r2SCAN+rVV10 run on rhombohedral HgCs₄S₂ (space group R-3m) finished: magnetic moment = 0.00 μB per atom
r2SCAN+rVV10 run on rhombohedral As₄Te₄ICl₃ (space group R3m) finished: magnetic moment = 0.00 μB per atom
r2SCAN+rVV10 run on SrAs2O6 (space group P63/mcm) finished: magnetic moment = 0.00 μB per atom
r2SCAN meta-GGA run on Gd3O4 (space group I4/mmm) finished: magnetic moment = 0.00 μB per atom
r2SCANh run on trigonal Be₄MgCaP₄ (space group P-3m1) finished: magnetic moment = 0.00 μB per atom
r2SCAN meta-GGA run on tetragonal Fe₃Nb₅ (space group I4/mcm) finished: magnetic moment = 0.16 μB per atom
r2SCAN+rVV10 run on tetragonal In₂SbTe₅ (space group I4/mmm) finished: magnetic moment = 0.00 μB per atom
r2SCAN meta-GGA run on tetragonal SnFe₉ (space group P4/mmm) (remark: the magnetic order is undecided) finished: magnetic moment = 2.42 μB per atom
r2SCAN meta-GGA run on monoclinic MgSi₃ (space group P2₁/m) finished: magnetic moment = 0.00 μB per atom
HSE06 hybrid DFT run on rhombohedral Ba₂AsI (space group R-3m) finished: magnetic moment = 0.00 μB per atom
r2SCAN+rVV10 run on rhombohedral Cu₂Ge₂Te₃ (space group R-3m) finished: magnetic moment = 0.00 μB per atom
r2SCAN meta-GGA run on rhombohedral In₂Li₃Se₄F (space group R-3m) finished: magnetic moment = 0.00 μB per atom
r2SCAN meta-GGA run on tetragonal CoFe₃Y₂Ge₄ (space group P-4m2) finished: magnetic moment = 0.96 μB per atom
r2SCAN+rVV10 run on Si2O3NH (space group R-3m) finished: magnetic moment = 0.00 μB per atom
r2SCAN meta-GGA run on Li2Y2FeS5 (space group P3m1) (remark: the magnetic order is undecided) finished: magnetic moment = 0.00 μB per atom
r2SCAN+rVV10 run on trigonal IrScBiO₆ (space group P312) finished: magnetic moment = 0.00 μB per atom